harmonic transition-state theory on r2SCAN+rVV10//rev-vdW-DF2 run on *CCHCO → *CCHC + *O over Ir(211) (remark: the same calculation in rev-vdW-DF2 missed its lab check on barriers) finished: log10 of the forward rate constant in s⁻¹ (200 °C) = -4.6, log10 of the forward rate constant in s⁻¹ (300 °C) = -1.7, log10 of the forward rate constant in s⁻¹ (400 °C) = 0.4, log10 of the backward rate constant in s⁻¹ (300 °C, per site at unit coverages) = -3.4
DLPNO-CCSD(T)/CBS//B3LYP-D4 plus ωB97M-V/SMD solvation run on Si-N bond breaking by H2O (H3PO4-assisted, aqueous, Si3N4 cluster model SiF3-NHSiH3), 3 further explicit waters, etchant at 1 mol/L, associative path (remark: this method missed its lab check; no saddle was found, so a constrained structure stands in for it) finished: Gibbs energy of the first transition state relative to the separated reactants (Si-O forms, 25 °C) = 31.7 kJ/mol, Gibbs energy of the sixth transition state relative to the separated reactants (Si-N breaks, 25 °C) = 8.3 kJ/mol
r2SCAN+rVV10//rev-vdW-DF2 run on HCHO adsorbed on the Ru(10-11) surface (remark: the same calculation in rev-vdW-DF2 missed its lab check on binding energies) finished: harmonic free energy of adsorption at 10 Pa (200 °C) = -0.96 eV, harmonic free energy of adsorption at 10 Pa (300 °C) = -0.69 eV, harmonic free energy of adsorption at 10 Pa (400 °C) = -0.43 eV
HSE06 on r2SCAN geometries run on amorphous InGaZnO4 (cooled at 270 K/ps), In atom (bonded to 5 O at 2.06 to 2.23 Å), defect-free, quenched sample 5 (remark: such values missed their lab check, which had only other elements; a learned potential made the glass) finished: quadrupole coupling C_Q of ¹¹⁵In = 387 MHz
harmonic transition-state theory on RPBE//rev-vdW-DF2 run on reaction Mo(CH2CHCHCH2)* + O* → Mo* + CH2CHCH(CH2)O* on Mo(110) (remark: the path may rise further; a much lower path may exist; only an estimate, as no saddle converged) finished: log10 of the forward rate constant in s⁻¹ (200 °C, per site at unit coverages) = -19.0, log10 of the forward rate constant in s⁻¹ (300 °C, per site at unit coverages) = -13.4, log10 of the forward rate constant in s⁻¹ (400 °C, per site at unit coverages) = -9.5, log10 of the backward rate constant in s⁻¹ (300 °C, per site at unit coverages) = 4.0
r2SCAN ΔSCF on r2SCAN+rVV10 geometries run on hydroxylated monoclinic HfO2(-111), with 2.3 terminal OH and 2.3 bridging OH per nm², C atom (in C5H13O2Si; bonded to 3 H and C) of the adsorbed product of the step O-H* + Si(nPr)(OMe)3 → O-Si(nPr)(OMe)2* + MeOH, coverage 0.76 per nm² (remark: not checked against measurements; the product may have lower forms) finished: core-level C 1s binding-energy shift (relative to C bonded to 3 H and C in gaseous Si(nPr)(OMe)3) = -0.51 eV, initial-state part of the C 1s shift (relative to C bonded to 3 H and C in gaseous Si(nPr)(OMe)3) = 0.21 eV, final-state (screening) part of the C 1s shift (relative to C bonded to 3 H and C in gaseous Si(nPr)(OMe)3) = -0.72 eV
rev-vdW-DF2 run on SiHCl3(ads) → SiCl3(ads) + H(ads) on TiSi2(111) (C54 phase, Si termination, Si precoverage 8.8 nm⁻²), 1.36 nm² cell finished: Si-H distance in the transition state (breaking bond) = 1.77 Å, magnitude of the transition state's imaginary frequency (rigid slab) = 113 cm-1, net Bader charge on the adsorbate in the transition state = -0.49 e, zero-point correction to the forward barrier = -0.11 eV
RPBE ΔSCF on r2SCAN+rVV10 geometries run on O-terminated TiN(111) (1 ML of O on the sites of the next N layer, with H on one third of the O atoms), O atom (in O2; bonded to O, and to Ti of the surface; one of 2 alike) of reacted O3 (split into O (on Ti) and O2 (on Ti)), coverage 1.08 per nm² (remark: not checked against measurements; an idealized termination; other products may be lower) finished: core-level O 1s binding-energy shift (relative to O bonded to O in gaseous O3, after adding the adsorbate-free surface's work function) = -6.83 eV
PBEsol run on NaGe6As6 (C2/m), r2SCAN structure, axes b < c < a finished: product ρλ of resistivity and mean free path (constant mean free path, from the conductivity's mean over directions) = 36.0 ×10⁻¹⁶ Ω m²
r2SCAN run on amorphous In-Ga-Zn-O (In:Ga:Zn = 1:1:4), Zn atom (bonded to 5 O; to 4 O without the defect; 3.78 Å from the defect) at interstitial H (charge +1; as a hydroxyl; nearest metals Zn at 2.3 Å, Ga at 2.5 Å, Zn at 2.5 Å, In at 2.6 Å and Zn at 2.9 Å) (remark: not checked against measurements; a learned potential made the glass; includes a lasting rearrangement of the glass; without the cell's charged background, about 0.2 eV higher per unit of positive charge; with the core hole its sign may differ) finished: initial-state Zn 1s binding-energy shift (relative to its element's mean in the defect-free film) = 0.38 eV, initial-state Zn 1s binding-energy shift (relative to the same atom without the defect) = -0.01 eV
PW6B95-D3(BJ)//ωB97X-D3(BJ) run on the gas-phase reaction Hf(CH3O)(MeCp)2(CH3) + SiH3OH → Hf(OSiH3)(CH3O)(MeCp)2 + CH4, second reactant: a molecular model of a lone silanol, in its smallest model; surface modeled: silica (remark: not checked against measurements) finished: reaction enthalpy at 298 K = -182.7 kJ/mol
DD-PBE0 on HSE06 geometries run on 4H-SiC (P63mc), W on Si's site, 4H polytype, charge 0, spin 1, on the quasi-cubic site of Si, about C3v symmetry, nucleus: W with 4 C at 2.02 to 2.07 Å, part of the defect and with the most spin (remark: transition-metal guests' couplings missed their lab check; much of the isotropic part may be the PAW potential's error; the PAW potential made test molecules' isotropic parts too large; the orbital term is left out, and may be large; the isotropic part lacks core polarization) finished: isotropic ¹⁸³W hyperfine coupling a = -98.8 MHz
optB88-vdW//r2SCAN+rVV10 run on hydroxylated m-ZrO2(-111) surface (4.5 bridging OH/nm²), H2 adsorbed on a full inhibitor layer of butanethiol (bound by BuSH + OH* → C4H9S* + H2O; 3.0 per nm²), 1.33 nm² cell (remark: r2SCAN+rVV10 missed its lab check on layers' densities and losses; the reference surface relaxed to a lower form) finished: molecular adsorption energy (negative if bound) = -0.09 eV
r2SCAN+rVV10//rev-vdW-DF2 run on SiBrI3(a) → SiBrI2(a) + I(a) on the Si-terminated (10-12) face of NbSi2 (remark: not checked against measurements) finished: reaction energy (each species adsorbed separately) = -1.72 eV
r2SCAN+rVV10 run on TiCl4 adsorbed on bare θ-TaN(0001), ending in Ta, coverage 1.12 per nm², intact (remark: partly dissociated, with a bond stretched by over 18%; the surface is metastable, as it has a lower form; at best metastable, as a reacted form is lower in r2SCAN+rVV10) finished: net Bader charge on the adsorbate = -1.49 e, work function change on adsorption = 0.02 eV, magnitude of the adsorbate's Hirshfeld spin moment = 0.93 μB
HSE06 (relaxed in HSE06) run on interstitial H in amorphous In-Ga-Zn-O with an In:Ga:Zn atomic ratio of 1:3:6, Fermi level at the conduction band minimum, against ½H2 (remark: a learned potential made the glass; not checked against measurements; some of its traps are shallow in r2SCAN, and may ionise in a larger cell) finished: standard deviation over sites of the formation energy (charge -1) = 0.43 eV
binary-encounter-Bethe (BEB) theory on Hartree-Fock orbitals with an ωB97M-V threshold run on gaseous SiF2(OH), name: difluoro(hydroxo)silicon (remark: not checked against measurements) finished: total electron-impact ionization cross section at 10 eV = 0.0280 Å², total electron-impact ionization cross section at 12 eV = 0.177 Å², total electron-impact ionization cross section at 15 eV = 0.378 Å², total electron-impact ionization cross section at 20 eV = 1.02 Å², total electron-impact ionization cross section at 30 eV = 2.84 Å², total electron-impact ionization cross section at 50 eV = 4.77 Å²
RPBE//rev-vdW-DF2 run on the reaction H2O* → OH* + H* on Si-terminated tetragonal MoSi2(112) precovered with 14.5 O per nm², 1.24 nm² cell (remark: the surface itself rearranges; the layer rearranges into a lower form than its reference; the layer has a lower arrangement that the search missed; the barrier may be too high, as the path starts above the reactants' lowest state; the layer rearranges into a higher form than its reference, and a lower one may exist; may include a further rebuilding of the surface) finished: reverse activation barrier from the separately adsorbed products = 1.75 eV
CCSD(T)//ωB97X-D3(BJ) run on dissociative electron ionisation of an isolated TaCl3Br molecule giving neutral TaCl2Br, Cl⁺ and 2 outgoing electrons (remark: not checked against measurements; a ground state's spin is unsure) finished: thermochemical threshold energy at 0 K = 17.30 eV
transition-state theory on PBE0-D3(BJ) run on the gas-phase reaction SiH4 + HF → SiH3F + H2 (remark: not checked against measurements; the barrier from the reactants' complex may be much higher) finished: log10 of the rate per molecule in s⁻¹ under 100 Pa of the co-reactant (200 °C) = -9.4, log10 of the rate per molecule in s⁻¹ under 100 Pa of the co-reactant (300 °C) = -7.0, log10 of the rate per molecule in s⁻¹ under 100 Pa of the co-reactant (400 °C) = -5.3
HSE06 run on substitutional Ti_Hf in the a-HfO2-based stack between TiN(001) electrodes, O excess 5.2 nm⁻², 9.6 Å from the electrode's outer plane at interface 2, in the amorphous HfO2, at a site bonded to 7 O, 8.6×10¹³ per cm² (remark: one site in one model; a hybrid's energy for a metal is a doubtful reference; not checked against measurements) finished: formation energy at the electrode's Fermi level (against hcp Ti and hcp Hf) = 1.52 eV
optB88-vdW//r2SCAN+rVV10 run on amorphous Al2O3 with 7.2 OH/nm², reaction O-[C4H12NSi]* + HfCl4 → O-HfCl3* + [C4H12NSi]Cl at a full inhibitor layer of bis(dimethylamino)dimethylsilane (bound by SiMe2(NMe2)2 + H* → SiC4H12N* + C2H7N; 1.8 per nm²), 1.11 nm² cell (remark: not checked against measurements; an unconfirmed saddle; one patch of a glass that a learned potential made; the slab has a lower form) finished: transition-state energy (relative to the separated reactants) = 0.65 eV, activation barrier (from the adsorbed state) = 1.91 eV
ωB97M-V/SMD//B3LYP-D4 run on the second transition state in the aqueous cleavage of the Si-O bond of Si(OH)3-OH by OH⁻, 3 further explicit waters, etchant at 1 mol/L, associative path; at this point: Si-O breaks finished: Si-O Wiberg bond order (bond to the leaving group) = 0.21, intrinsic atomic orbital charge on the central Si = 1.89 e, intrinsic atomic orbital charge on the leaving O = -0.90 e
transition-state theory on ωB97M(2)//PBE0-D3(BJ) run on gas-phase reaction Sn(OiPr)2 → Sn(OH)(OiPr) + propene (remark: not checked against measurements) finished: log10 of the high-pressure rate constant in s⁻¹ (200 °C) = -14.4, log10 of the high-pressure rate constant in s⁻¹ (300 °C) = -9.4, log10 of the high-pressure rate constant in s⁻¹ (400 °C) = -5.9
HSE06 on r2SCAN+rVV10 geometries run on freestanding (100)-oriented monoclinic Hf0.5Zr0.5O2 (P21/c) thin film with a thickness of 6 cation layers, Hf and Zr in alternate planes, with 2 HCl taken up on each face per 27 Å² cell (remark: not checked against measurements; sensitive to the arrangement of H) finished: magnitude of the difference between its faces' vacuum levels = 0.00 eV, change in ionisation energy from the bare film (from the bulk band edge, mean of both faces) = 0.83 eV
HSE06 run on Pca2₁ ZrO2 with Sc on 6.25% and Nb on 6.25% of the cation sites, stress-free, one quasi-random Zr28Sc2Nb2O64 cell (remark: not checked against measurements) finished: lattice constant a = 5.260 Å, lattice constant b = 5.040 Å, lattice constant c = 5.071 Å
ωB97M-V//ωB97X-D3(BJ) run on gaseous GaMe2, name: dimethylgallium finished: Ga 4p share of the orbital emptied by vertical ionization = 39 %, Ga 4s share of the orbital emptied by vertical ionization = 24 %, C 2p share of the orbital emptied by vertical ionization = 19 %, H 1s share of the orbital emptied by vertical ionization = 6 %, share of the orbital emptied by vertical ionization that lies outside the free atoms' occupied shells = 8 %, root-mean-square radius of the orbital emptied by vertical ionization = 1.9 Å
RPBE run on pentatitanium trisilicide (P63/mcm, no. 193), complex of one Si atom on an Ti site and one Ti vacancy (remark: not checked against measurements; uses lower magnetic states in which it wasn't relaxed) finished: binding energy (positive if they attract) (Ti vacancy and Si on Ti's site) = 0.11 eV
RPBE//r2SCAN+rVV10 run on H-terminated Si0.5Ge0.5(100)-(2×1) with one H per dimer atom, etch step (*Ge)2(*GeH)SiH + H(g) → (*Ge)(*GeH)SiH2 + *Ge• (H• breaking the Si-Ge back bond, from the Si side), at a site with one Si that starts bonded to H at 1.49, Ge at 2.38, Ge at 2.39 and Ge at 2.45 Å, whose 2.39 Å bond breaks, 1.22 nm² cell (remark: not checked against measurements; one random arrangement of the alloy) finished: reaction energy (from the separated reactants to the product) = -1.15 eV
HSE06-D3(BJ)//r2SCAN+rVV10 run on amorphous SiO2 with 4.1 OH per nm², reaction [C6H4N3]* + HfCl4 → Cl* + [C6H4N3]HfCl3 at a full inhibitor layer of benzotriazole (bound by benzotriazole + OH* → C6H4N3* + H2O; 2.1 per nm²), 1.45 nm² cell (remark: not checked against measurements; an unconfirmed saddle; one patch of a glass that a learned potential made; the slab has a lower form) finished: transition-state energy (relative to the separated reactants) = 0.35 eV, activation barrier (from the adsorbed state) = 1.53 eV
r2SCAN with a full core hole run on amorphous indium zinc oxide with an atomic In:Zn ratio of 1:3, O atom (neighbours Zn at 2.02 Å (which has 4 O), Zn at 2.04 Å (4 O), Zn at 2.05 Å (4 O), In at 2.20 Å (5 O); 2.07 Å from the defect) at an O vacancy (charge +2; the missing O was bonded to 1 In and 3 Zn; nearest metals Zn at 1.9 Å, In at 2.6 Å, Zn at 2.7 Å, Zn at 2.7 Å and Zn at 3.1 Å), 1 eV broadening, energy scale calibrated to ZnO's measured peak (remark: not checked against measurements; a learned potential made the glass) finished: peak cross-section of the O K-edge absorption (1st of 3 peaks) = 1.09 Mb, peak cross-section of the O K-edge absorption (2nd of 3 peaks) = 0.52 Mb, peak cross-section of the O K-edge absorption (3rd of 3 peaks) = 0.57 Mb
optB88-vdW//PBE0-D3(BJ) run on gas-phase reaction ZrCp2Cl2 → ZrCpCl2 + Cp (remark: not checked against measurements) finished: reaction enthalpy at 298 K = 356.6 kJ/mol